Calculations on AgTiPt6 (P4/mmm) with PET-MAD-S 1.6 (machine-learned potential) yield a bulk modulus B of 190 GPa.
Calculations on RuCo2IrRh2Al6 (Fmm2) with MACE-MPA-0 (machine-learned potential) yield a bulk modulus B of 207 GPa.
With r2SCAN meta-GGA, we obtain for NiCo3Al4 (P4/mmm) a bulk modulus B of 193 GPa.
Calculations on ZnSnF6 (R-3) with BLYP yield a bulk modulus B of 39 GPa.
With MACE-MPA-0 (machine-learned potential), we obtain for Ba2BiNbO6 (C2/m) a bulk modulus B of 126 GPa.
With MACE-MPA-0 (machine-learned potential), we obtain for ScNb3Co8 (R3m) a bulk modulus B of 194 GPa.
With DFT (PBEsol), we obtain for Ag2MgGeS2Se2 (Fmm2) a bulk modulus B of 59 GPa.
Calculations on ordered ZrSe2.5S0.5 (Pm) with GFN1-xTB (tight binding) yield a bulk modulus B of 47 GPa.
With PET-OMat-S (machine-learned potential), we obtain for Fe8Cd (I4/mmm) a bulk modulus B of 126 GPa.
With SevenNet-0 (machine-learned potential), we obtain for Li3MgCr2Pd18 (I4mm) (remark: not the ground state) a bulk modulus B of 134 GPa.
Calculations on BaMg2Au3 (P4/mmm) with PET-OMat-S (machine-learned potential) yield a bulk modulus B of 53 GPa.
With SevenNet-l3i5 (machine-learned potential), we obtain for Ag3HgSe2 (R32) (remark: doubtful: it relaxed to a cell whose proportions differ from the given one's by over 8%) a bulk modulus B of 48 GPa.